DFT results

ScZnAlO4 (No. 160)
functional: rigid-ion Morse (force field)
elastic stiffness c44: 78.01 GPa

HfTaSSe3 (Cm), Sb substituting for S, 25% Sb
functional: rev-vdW-DF2
D(E) averaged from about 0.4 eV below to about 0.4 eV above EF: 0.365 states/eV per atom

(001) elemental iron surface (No. 225), t_film = 3.4 Å
functional: PBE
net spin moment: 2.64 μB/atom

ordered Cd0.5Zn0.5O (No. 160)
functional: PBE
volume per atom: 14.6 Å³ per atom